{"compound": "alpha-alumina", "space_group": "R-3c", "system": "Ca dopant on an Al site next to a Si dopant on an Al site, charge +2, spin 1, about C1 symmetry, nucleus: Al with 6 O at 1.80 to 2.20 Å, 2.2 Å from the atom with the most spin", "method": "r2SCAN on HSE06 geometries", "remark": "the isotropic part lacks core polarization", "isotropic ²⁷Al hyperfine coupling a [MHz]": -8.94, "axial ²⁷Al hyperfine coupling b (A∥ = a + 2b) [MHz]": 0.14}
{"compound": "wurtzite AlN", "space_group": "P63mc", "system": "O on N's site next to O on N's site, charge +1, spin 1/2, about Cs symmetry, nucleus: Al with 4 N at 1.88 to 1.90 Å, 3.12 Å from the atom with the most spin", "method": "DD-PBE0 on HSE06 geometries", "remark": "this charge is never the stable one; the isotropic part lacks core polarization", "isotropic ²⁷Al hyperfine coupling a [MHz]": 25.4, "axial ²⁷Al hyperfine coupling b (A∥ = a + 2b) [MHz]": 1.51}